- Ba2SrAu (Amm2): r2SCAN cell volume per atom 48.1 Å3/atom
- Au2Ni2AsP (P4mm): r2SCAN density of states N(E) averaged over approximately E_F ± 0.2 eV 0.608 states/eV per atom, intraband plasma frequency ω_p (isotropic average) 5.575 eV, free-carrier plasma energy in the ab plane 5.816 eV, Drude plasma energy ħω_p along the c axis 5.059 eV, directionally averaged resistivity–mean free path product 9.458 10⁻¹⁶ Ω m², product of resistivity and electron mean free path in the ab plane 8.970 10⁻¹⁶ Ω m²
- In3Ga2P4Sb (Cm), under +0.75% shear between [100] and [010]: r2SCAN (remark: without LO-TO splitting) highest phonon wavenumber at q = 0 (without LO–TO splitting) 356 cm^-1
- Li2InGaSe4 (lithium indium gallium selenide) (I-4), under an applied pressure of 3 GPa: r2SCAN static k value 8.0
- CaAl2Te2Se2 (Pnc2): MACE-MPA-0+D3(BJ) (machine-learned potential) min. optical phonon freq. at Γ (imag. as negative) 44.34 cm^-1
- SrCa2Sb2 (strontium calcium antimonide) (P-3m1): PBEsol min. optical phonon freq. at Γ (imag. as negative) 74.47 cm^-1, mean electronic dielectric constant ε_∞ 8.288, static refractive index n(0) averaged over directions 2.879
- CsCdP (cesium cadmium phosphide) (P6_3/mmc): PET-OMat-S (machine-learned potential) min. optical phonon freq. at Γ (imag. as negative) 39.43 cm^-1
- PtGaGe (platinum gallium germanide) (F-43m): HSE06 (remark: doubtful) density of states N(E) averaged over approximately E_F ± 0.4 eV 0.304 states/eV per atom